Simulation summary

RPBE//rev-vdW-DF2 predicts that the step in which adsorbed cyclo[CH2CH2CH2CH2CH2CH] gives up H to the Mo/Si-terminated MoSi2(110) surface of tetragonal MoSi2, leaving cyclo[CH2CH2CH2CH2CHCH]* (remark: not checked against measurements) has a reaction energy (each species adsorbed separately) of 0.12 eV.
ωB97M-V/C-PCM//B3LYP-D4 with no outer waters gives ligand substitution in water ([Co(C3H2O4)(H2O)4]⁺ + C3H2O4²⁻ ⇄ [Co(C3H2O4)2(H2O)2]⁻ + 2 H2O) (ligand, in any protonation state: malonate) (remark: the same calculation in ωB97M-V/SMD missed its lab check) a log10 of the binding constant at 25 °C of 30.4.
LDA on r2SCAN+rVV10 geometries gives (111)-oriented polar orthorhombic HfO2 (space group Pca2_1) between short-circuited (0001)-oriented ruthenium electrodes (6 cation planes thick, hcp Ru strained to fit the film, abrupt single-domain model, polarization counted from cubic fluorite, with 1 O removed for each outermost cation at its top interface, polarized away from the top interface) (remark: not checked against measurements) a shift of the top interface's electron barrier from the stoichiometric interface's of -0.21 eV.
rev-vdW-DF2 gives the band of the symmetric Zr-C stretch of CH bonded to two C and Zr (mixed with the skeletal bend at Zr bonded to five C, two N and O; one mode per cell) at the reacting site after the step O-SiMe3* + ZrCp(NMe2)3 → O-Zr(C5H5)(NMe2)2* + SiMe3(NMe2) (earlier: SiMe3(NMe2) binds at O-H and loses NMe2 as HNMe2) on (101)-oriented alpha-cristobalite SiO2 with 4.9 Q3 Si-OH surface sites per nm² (computational cell 1.6 nm² in area) (remark: the product may have lower forms) a mean length of the stretching bonds of 2.523 Å.
PBEsol ΔSCF on r2SCAN+rVV10 geometries predicts that an N atom (in C11H24HfN3; bonded to 2 C and Hf; N-C 1.45 Å, N-Hf 2.08 Å) of reacted HfCp(NMe2)3 (turned into C11H24HfN3 (with H from the slab, on O)) on hydroxylated anatase TiO2(001) at a terminal OH coverage of 4.7 nm⁻² (surface coverage 0.78 nm⁻²) (remark: not checked against measurements; the real surface's full reconstruction is left out; other products may be lower) has a core-level N 1s binding-energy shift (relative to N bonded to 2 C and Hf in gaseous HfCp(NMe2)3, a mean over 3 such atoms) of -0.36 eV.
PBE0-D3(BJ) on r2SCAN+rVV10 geometries predicts that the reaction Si-O + HBr → Si-Br + H-O of one molecule with one Si-O bond in carbon-doped oxide (SiCOH) with one CH3 for every three Si (amorphous Si30C10O55H30 model) (site selected as typical, Si–O distance 1.62 Å, first shell of 4 O for the attacked Si and 2 Si for the leaving O, Si–O–Si = 137°) (remark: the same calculation in r2SCAN+rVV10 missed its lab check on reaction energies; the glass is a bond-switching model; the attacked bond doesn't fully break) has a reaction energy (from the free gas and the empty glass, negative if favourable) of 1.18 eV.
GGA-PBEsol predicts that an P atom replacing Mo at the coincident-lattice interface between tetragonal MoSi2(110) and the (0001) face of Ti (interfacial solute density of one atom per 0.71 nm², 4:9 surface cells in coincidence at 0.1°, titanium layer strained by 2.8% and 2.5%) (remark: the same calculation in r2SCAN missed its lab check; an idealized interface, with no sites tried inside the Ti; the conductor would break within itself first) has a Rice-Wang change in the work of separation per solute atom (negative if embrittling) (solute on the MoSi2 fracture surface) of 0.57 eV.
optB88-vdW//rev-vdW-DF2 predicts that Ru(C5H7O2)3 adsorbed on Si-modified Ru(0001) (15.7 Si adatoms per nm²) (1.59 nm² cell, acac: acetylacetonate) (remark: the same calculation in rev-vdW-DF2 missed its lab check on clean surfaces; the search may have missed a lower arrangement of the layer) has an adsorption energy (negative if bound) of -1.40 eV.
r²SCAN gives an extra Ni atom in hydrogenated amorphous carbon (a-C:H) with 36% H (charge +2, mean over cells' lowest sites) (remark: this method missed its lab check; the glass is a bond-switching model; charge or spin leaves the guest in some cells; an electronic state is unsure) a distance from Ni to its nearest atom of 1.93 Å.
RPBE//rev-vdW-DF2 gives the reaction CHNH2* → CHNH* + H* on Al-terminated NiAl(100) (remark: not checked against measurements) a reaction energy (each species adsorbed separately) of -0.83 eV.
optB88-vdW//rev-vdW-DF2 predicts that the reaction Si2H6* → 2 SiH3* on Mo(321) precovered with 7.2 Cl per nm² (1.11 nm² cell) (remark: not checked against measurements; the layer rearranges into a higher form than its reference, and a lower one may exist; an adsorbed state may be short-lived; it may split as it lands) has a reaction energy (each species adsorbed separately) of -2.59 eV.
ωB97M-V/SMD//B3LYP-D4 predicts that the aqueous cleavage of the Zr-O bond of Zr(OH)3-OZr(OH)3 (a cluster model of ZrO2) by F⁻ (1 further explicit water, etchant at 1 mol/L, a path on which the metal first binds the new group) (remark: this method missed its lab check; includes the metal's uptake of water; the metal may hold too few waters; with so few waters the separated reactants lie too high, so the etchant seems too reactive; forms with a further bridge, which can be much lower, were left out) has a Gibbs energy of the reactant complex relative to the separated reactants (25 °C) of -31.6 kJ/mol, a Gibbs energy of the first transition state relative to the separated reactants (Zr-F forms, 25 °C) of -20.5 kJ/mol, a Gibbs energy of the first intermediate relative to the separated reactants (with the bond whole and a new group other than water on the metal, 25 °C) of -93.1 kJ/mol, a Gibbs energy of the second transition state relative to the separated reactants (H transfer, 25 °C) of -32.9 kJ/mol, a Gibbs energy of the second intermediate relative to the separated reactants (with the bond whole and a new group other than water on the metal, 25 °C) of -88.4 kJ/mol and a Gibbs energy of the third transition state relative to the separated reactants (Zr-O breaks, 25 °C) of -31.8 kJ/mol.
PBE0-D3(BJ) on r2SCAN+rVV10 geometries gives the reaction Si-O + H2S → Si-SH + H-O of one molecule with one Si-O bond in amorphous HfSiO4 (at one 1.61 Å bond picked for a low transition state and for a low product, with the attacked Si bonded to 4 O, and the leaving O to 1 Si and 1 Hf at an angle of 137° to the bond) (remark: a learned potential made the glass; the attacked bond doesn't fully break) a calculated gap of the cell at Γ (in the product) of 5.59 eV.
r2SCAN with a full core hole predicts that an O atom (neighbours Ga at 1.91 Å (which has 5 O), Ga at 1.97 Å (6 O), Ga at 2.02 Å (5 O), Zn at 2.17 Å (5 O)) in a-In–Ga–Zn–O with cation ratio In:Ga:Zn = 1:4:1 (pristine, quenched model 7, 1 eV broadening, energies calibrated against the measured ZnO peak) (remark: such values missed their lab check; a learned potential made the glass) has an onset of the O K-edge absorption (where the cross-section reaches 0.25 Mb) of 532.49 eV, a centroid of the O K-edge absorption (over 528 to 548 eV) of 538.99 eV, a peak energy of the O K-edge absorption (1st of 2 peaks) of 535.3 eV and a peak energy of the O K-edge absorption (2nd of 2 peaks) of 540.3 eV.
r2SCAN ΔSCF on r2SCAN+rVV10 geometries gives a surface As atom (bonded to 2 Ga and In, and to Si of the adsorbate; 0.5 Å below the adsorbate-free surface's top heavy atom) beside reacted SiH2Cl2 (split into ClH2Si (on As) and Cl (on Ga)) on bare In0.5Ga0.5As(110) surface (surface coverage 0.69 nm⁻²) (remark: its lab check passed, but had no case like this; the alloy is an ordered stand-in; other products may be lower) a core-level As 3d5/2 binding-energy shift (relative to the substrate's own line) of 0.53 eV, an initial-state part of the As 3d5/2 shift (relative to the substrate's own line) of 0.28 eV and a final-state (screening) part of the As 3d5/2 shift (relative to the substrate's own line) of 0.25 eV.
HSE06 gives interstitial Ag in wurtzite CdSe (space group P63mc) a distance from the Ag atom to its nearest neighbour, Se (charge +1) of 2.77 Å.
r²SCAN gives the scandium–tantalum complex (Sc_Zr–Ta_Zr) in baddeleyite (zirconium oxide) (defect charge of 0) (remark: such values missed their lab check, which had only other elements) an initial-state Zr 3d binding-energy shift from the perfect crystal (one atom 3.2 Å from the defect's centre) of 0.06 eV and an initial-state Zr 3d binding-energy shift from the perfect crystal (one atom 4.4 Å from the defect's centre) of -0.10 eV.
PBEsol on r2SCAN geometries gives beryllium diffusion via vacancies in tantalum diboride (TaB2) (space group P6/mmm) (replacing tantalum, with a tantalum-site vacancy as its partner) (remark: the same calculation in r2SCAN missed its lab check) an activation energy of diffusion at a fixed vacancy concentration of 5.12 eV.
rev-vdW-DF2 gives cyclo[CHCHCHCHCHCHCHCH] adsorbed on Al/Cu-terminated η2-CuAl(001) (axes b < c < a) (remark: this method missed its lab check) an adsorption energy (negative if bound) of -2.53 eV and a formation energy (against CH4(g) and H2(g)) of 8.04 eV.
rev-vdW-DF2 gives SiH3SiH2 adsorbed on the Ru/Si-terminated (110) facet of RuSi with CsCl-type structure at an O precoverage of 12.3 per nm² (slab area 0.97 × 10⁻¹⁴ cm² per cell) (remark: this method missed its lab check on clean surfaces; the surface itself rearranges; the layer rearranges into a lower form than its reference; the search may have missed a lower arrangement of the layer; may include a further rebuilding of the surface) a formation energy (against SiH4(g) and H2(g)) of -0.24 eV.
LAK on r2SCAN geometries gives an O atom (bonded to 2 In and 2 Zn; 3.43 Å from the defect) at an O vacancy (charge 0; the missing O was bonded to 3 In and 1 Zn; nearest metals Zn at 1.9 Å, In at 1.9 Å, In at 2.1 Å, In at 2.3 Å and Ga at 3.3 Å) in a-In–Ga–Zn–O with cation ratio In:Ga:Zn = 2:1:3 (remark: such values missed their lab check; a learned potential made the glass) a quadrupole coupling C_Q of ¹⁷O of 3.49 MHz.
PBEsol on HSE06 geometries gives the zinc–hydrogen complex (Zn_Ga–H_i) in gallium monophosphide (GaP) (charge -1, spin 1/2, about Cs symmetry, nucleus: Ga with 4 P at 2.36 Å, 3.89 Å from the atom with the most spin) (remark: this charge is never the stable one) a net spin on the atom (in its Voronoi cell) of 0.021 electrons.
r2SCAN+rVV10 predicts that the etch step (*GeH)(*Si)2Si(OH) + HCl(g) → (*Si)2SiCl(OH) + *GeH2 (HCl breaking the Si-Ge dimer bond) on Si0.5Ge0.5(100) with mixed Si-OH/Ge-H dimer termination, on alternate sides of the row (initial Si coordination: O at 1.66, Si at 2.35, Si at 2.37, Ge at 2.47 Å, lateral cell area 1.22 nm²) (remark: one random arrangement of the alloy) has a length of the new Si-Cl bond in the product of 2.08 Å and a length of the new Ge-H bond in the product of 1.52 Å.
rev-vdW-DF2 gives SiH2F2* on Si-terminated Mo5Si3(110) a zero-point energy change on adsorption of -0.01 eV, a net Bader charge on the adsorbate of -0.43 e, a work function change on adsorption (one adsorbate per 1.01 nm²) of 0.29 eV and a highest harmonic wavenumber of the adsorbate of 1650 cm-1.
DLPNO-CCSD(T)/CBS//B3LYP-D4 plus ωB97M-V/SMD solvation gives aqueous-phase acidic hydrolysis of the silicon–nitrogen bond by H3O⁺ in silicon nitride modeled as the Si(NH2)3-NH2 cluster (2 extra explicit H2O, [etchant] = 1 M, associative alternative to the lowest pathway found) (remark: this method missed its lab check; ωB97M-V's Si-N barriers are far below those from measured etch rates) a Gibbs energy barrier at 25 °C (largest rise from the reactants or any minimum reached first) of 39.3 kJ/mol.
HSE06 on r2SCAN+rVV10 geometries predicts that layered hexagonal phase of GaN containing magnesium at 25% and tungsten at 8.33% of the cation sites, constrained to stay flat (σ = 0, single SQS configuration, Ga32Mg12W4N48) (remark: not checked against measurements) has a highest filled level relative to the wurtzite phase's (aligned at the anions) of 0.18 eV and a lowest empty level relative to the wurtzite phase's (aligned at the anions) of -0.43 eV.
r2SCAN+rVV10 gives the reaction Zr(PEt3)* + PEt3(g) → Zr(PEt3)2* at the added Zr atom (originally bonded to 6 F) on β-ZrF4(100) with one additional formula unit of ZrF4 (periodic surface cell, 1.54 nm² in area) (remark: not checked against measurements; a state may be metastable; crowded by its periodic images) a reaction energy of the ligand's uptake of -1.25 eV.
PBEsol on r2SCAN geometries gives an extra In atom in amorphous Ni50Ta50 (relaxed from the largest voids, mean over sites) (remark: the same calculation in r2SCAN missed its lab check; a learned potential made the glass; single hops understate the barrier to diffusion) a barrier of the easiest single hop of 1.82 eV.
GGA-PBEsol predicts that the band of the torsion of SiH bonded to Si (mixed with the bend of H bonded to two Si; one mode per cell) at the reacting site after the step SiH3* → SiH* + H2(g) (at two bonded surface atoms (Si-SiH3 and Si-H)) on otherwise H-covered Si(110) (1.3 nm² cell) (remark: not checked against measurements; the product may have lower forms) has an infrared intensity (per cell, field normal to the surface) of 0.7 km/mol.
r²SCAN gives C_As at the As core of the 90° Shockley partial dislocation in boron monoarsenide (BAs) (space group F-43m) (Burgers vector 1/6⟨112⟩, line along ⟨110⟩, glide plane (111), core structure: glide set, with the double-period reconstruction, one defect per 13.5 Å of line) (remark: this method missed its lab check in Si; includes the potential of a charged line, which depends on the cell) a binding energy to the dislocation (positive if they attract, Fermi level 0.11 eV above the valence band) of 1.25 eV and a binding energy to the dislocation (positive if they attract, Fermi level 0.54 eV above the valence band) of 1.25 eV.
DD-PBE0 on HSE06 geometries gives the carbon–oxygen complex (C_Si–O_C) in 4H-carborundum (space group P6_3mc) (4H polytype, charge +1, spin 1/2, on the hexagonal site of C and the quasi-cubic site of Si, about Cs symmetry, nucleus: Si with 4 C at 1.87 to 1.91 Å, 2.67 Å from the atom with the most spin, mean of 2 alike) (remark: the isotropic part lacks core polarization) an isotropic ²⁹Si hyperfine coupling a of -70.2 MHz and an axial ²⁹Si hyperfine coupling b (A∥ = a + 2b) of -4.35 MHz.
dielectric-dependent r2SCAN hybrid on r2SCAN geometries predicts that hydrogen interstitial at the Cd-core 30-degree Shockley partial in cadmium(II) telluride (CdTe) (space group F-43m) (Burgers vector 1/6⟨112⟩, line along ⟨110⟩, glide plane (111), core structure: glide set, unreconstructed, one defect per 18.5 Å of line) (remark: the same calculation in r2SCAN missed its lab check in Si; includes the potential of a charged line, which depends on the cell) has a binding energy to the dislocation (positive if they attract, Fermi level at mid-gap, charge -1 at the core and +1 in the bulk) of 0.78 eV.